DFT results

[SevenNet-l3i5 (machine-learned potential)] Zr3CrIn2C2 [P3m1, trigonal]: enthalpy of formation = -0.5 eV/atom
[PBEsol] SrCaCu2F8 [I422]: enthalpy of formation = -2.7 eV/atom
[r2SCAN] Pd2AuTl [P42/mmc, tetragonal], 6 GPa: cell volume per atom = 17 Å^3/atom
[PBEsol+SOC] MnAl [Pm-3m, cubic], +2.4% biaxial strain in (001), no Poisson relaxation: magnetic moment per atom = 0.9 μ_B/atom
[r2SCAN] HfTi2Cr2N5 [R3m, rhombohedral], -1.2% equibiaxial strain in (10-10): cell volume per atom = 10 Å^3/atom
[LDA+SOC] C15 ZrCr2 [Fd-3m, cubic], +3% equibiaxial strain in (111): N(E) within ~0.2 eV of EF = 0.713 states/eV per atom
[HSE06] SnPtS3Te [P3m1, trigonal], -0.8% strain applied along the [11-20] axis: N(E) within ~0.2 eV of EF = 0.167 states/eV per atom
[LDA] Pb3ZnTaNbO9 [P3m1, trigonal]: calculated minimum direct band gap = 2.976 eV
[PET-OMat-S (machine-learned potential)] PbCdTe2 [R3m]: enthalpy of formation = -0.3 eV/atom
[LDA] Ga4TeSe2S [P3m1, trigonal]: calculated minimum direct band gap = 0.254 eV
[LDA] Xe [P63/mmc, hexagonal], 4.5 GPa: lowest zone-center optical phonon frequency (negative if imaginary) = 47.11 1/cm
[HSE06+D3] C3H7NO2 [P-1, triclinic], 1 GPa (remark: doubtful: two programs disagree under rVV10): c = 6.978 angstrom
[PBEsol] PuB2C [R-3m, rhombohedral], +1.5% equibiaxial strain in (10-10): magnetic moment per atom = 1.2 μ_B/atom
[r2SCAN] Ag3TeSe4 [Cmmm, orthorhombic], +0.5% strain applied along the [001] axis: a = 7.909 angstrom, unit-cell parameter b = 7.969 angstrom, c = 5.603 angstrom, volumetric mass density = 7.214 g/cm³, average nearest-neighbor distance ⟨dNN⟩ = 2.799 angstrom, minimum first-shell coordination distance d_min of Te = 2.802 angstrom
[r2SCAN] W3Ta2TiAl2 [Pm, monoclinic]: N(E) within ~0.2 eV of EF = 0.964 states/eV per atom
[rev-vdW-DF2] Cu4Sb4Se3STe4 [Pm], -3% biaxial strain in the (001) plane, other dimensions held: calculated minimum direct band gap = 0.450 eV